Task: estimate the HSE06 result for NbCoCu4 in F-43m.
Answer: N(E) within ~0.2 eV of EF 0.158 states/eV per atom, VRH shear modulus G 52.71 GPa, VRH Young's modulus 144.0 GPa, stiffness matrix element C11 293.8 GPa, stiffness matrix element C12 121.2 GPa and stiffness matrix element C44 37.46 GPa

Task: estimate the r²SCAN result for MgAgAl in Cmcm.
Answer: N(E) within ~0.2 eV of EF 0.273 states/eV per atom, isotropically averaged Drude plasma energy 6.288 eV and ρ × λ (directional average) 13.41 10⁻¹⁶ Ω m²

Q: What does vdW-DF-cx give for Sr2RhGa in R3m?
A: The N(E) within ~0.2 eV of EF is 0.679 states/eV per atom.

Task: estimate the r2SCAN+rVV10 result for TiNbMoZn in P4mm (uniaxially strained by -3% along [001], zero transverse strain).
Answer: N(E) within ~0.2 eV of EF 0.759 states/eV per atom, average band velocity magnitude at EF 3.073 10⁵ m/s, E_strain 10.88 meV atom⁻¹ and uniaxial tensile stress (negative in compression) -7.814 GPa